Formula  System  Functional  Remark  Mean Bader charge of the Si bonded to it (before the kick) [e]
Si(110):H (1 H per top Si) + 4.8 HF/nm²  recoil ejection of H from the surface, H coordinated to 1 Si of the surface, topmost atom 0.05 Å higher, H kicked straight out along the normal, lateral cell area 1.25 nm², 0 K  DFT-r2SCAN  Bader's method divides the host's own bonds unreliably  1.91